Computed values

Q: What does r2SCAN give for orthorhombic PtPdSi2 (space group No. 31)?
A: The longest Pd bond length in the first coordination shell is 2.924 Å.

Task: estimate the PBE result for Ti3CoPd2Ge3 (space group Amm2) (+1% uniaxial strain along [100]).
Answer: longest Pd bond length in the first coordination shell 3.110 Å and strain averaged over the two transverse directions -0.369 %

Task: estimate the PBEsol result for orthorhombic PdAuSn8 (space group No. 21).
Answer: longest Pd bond length in the first coordination shell 2.794 Å

Q: What does PBEsol give for monoclinic Pd2GeSi (space group No. 11) (+1.2% biaxial strain in the (001) plane)?
A: The longest Pd bond length in the first coordination shell is 3.016 Å and the relative change in the (001) interplanar spacing is -1.238 %.

Q: What does PBE give for monoclinic PtPd2Ni3Si3 (space group No. 6) (+2% biaxial strain in the (001) plane)?
A: The longest Pd bond length in the first coordination shell is 2.978 Å and the relative change in the (001) interplanar spacing is -2.585 %.

Task: estimate the PBEsol result for monoclinic TiPdSi2 (space group No. 11) (+2.4% biaxial strain in the (100) plane).
Answer: longest Pd bond length in the first coordination shell 2.675 Å and relative change in the (100) interplanar spacing -2.628 %

Task: estimate the r2SCAN result for monoclinic Pt3PdGe4 (space group No. 6) (+1% uniaxial strain along [010]).
Answer: longest Pd bond length in the first coordination shell 3.009 Å and strain averaged over the two transverse directions -0.337 %

Task: estimate the PBE result for Co2Pt3PdNi2 (space group Pmm2).
Answer: longest Pd bond length in the first coordination shell 2.766 Å